Calculated properties

When D022 ZrAl3 (I4/mmm) is calculated with DFT-r2SCAN, the calculated VBM–CBM gap is 0.00 eV. In experiments on ZrAl3 (tetragonal, I4/mmm), the band gap is 0 eV (a metal, no gap).
We ran PBEsol+DMFT on TaVS4 (No. 13) and found that its calculated VBM–CBM gap is 0.00 eV.
We ran DFT-HSE06 on Cs2AgAuS2 (Pmma) and found that its calculated VBM–CBM gap is 0.85 eV.
We ran DFT-HSE06 on Pt2Si3 (No. 194) (under 12 GPa) and found that its calculated VBM–CBM gap is 0.00 eV.
When La2Y3LuO9 (P3m1) (+1.6% biaxial strain in the (10-10) plane) is calculated with optPBE-vdW, the calculated VBM–CBM gap is 4.08 eV.
When Ga3InSb3As (No. 160) is calculated with DFT-HSE06, the calculated VBM–CBM gap is 0.55 eV.
We ran DFT-HSE06 on D0a Ni3Nb (-1% [100] uniaxial strain) and found that its calculated VBM–CBM gap is 0.00 eV.
We ran DFT-r2SCAN on BiIn (No. 129) (-2% [110] uniaxial strain) and found that its calculated VBM–CBM gap is 0.00 eV.